Calculated properties

rhombohedral Co2Te3 in R-3, reaction: release_Te by the RPA on a reaction (on r2SCAN's orbitals, with some energies from PBEsol) (remark: from its rivals) -> RPA reaction energy for release of solid tellurium 0.29 eV per Te atom